Computed values

HSE predicts that C10H9BrClNO2 (P21) has a theoretical band gap of 4.91 eV.
HSE gives Na3ErSb2Te6 (C2/m) (remark: 4f levels left out) a theoretical least direct gap of 2.05 eV, a theoretical band gap with spin-orbit coupling of 1.62 eV and a theoretical least direct gap with spin-orbit coupling of 1.91 eV.
r2SCAN+rVV10 shifted to the HSE06 gap gives LaAgSe2 (R-3m) a refractive index at long wavelengths of 2.77, an electronic permittivity of 7.65, a refractive index at 589 nm of 3.04, a birefringence at long wavelengths of 0.171, a birefringence at 589 nm of 0.231 and a Abbe number of 7.4.
r2SCAN + SOC gives NaLi4I5 (I4/mmm) a valence spin splitting of 0.00 meV, a valence spin splitting coefficient α of 0.00 eV Å, a conduction spin splitting of 0.00 meV and a conduction spin splitting coefficient α of 0.00 eV Å.